First-principles data

alpha-KrF2 (I4/mmm), at 0.5 GPa
functional: vdW-DF2
CBM effective mass: 1.12 m_0

rhombohedral PbGa2BaO6 (R-3)
functional: r2SCAN meta-GGA
CBM effective mass: 0.40 m_0

MgAg2SiS2Se2 (C2)
functional: DFT-LDA
CBM effective mass: 0.17 m_0

zinc-blende BP (F-43m)
functional: DFT-LDA
CBM effective mass: 0.31 m_0
experiment: electron mass = 0.67 m_e (zincblende, 300 K)

triclinic Ge20H46N2O2Zn2 (P-1)
functional: r2SCAN+D3(BJ)
CBM effective mass: 1.00 m_0

AgCNTe (Pnnm)
functional: DFT-LDA
CBM effective mass: 0.41 m_0

orthorhombic AlB3N4 (Amm2)
functional: DFT (PBEsol)
CBM effective mass: 0.62 m_0

Mg2C (Fm-3m), -2.25% biaxial strain in the (001) plane, other dimensions held
functional: TASK
CBM effective mass: 0.25 m_0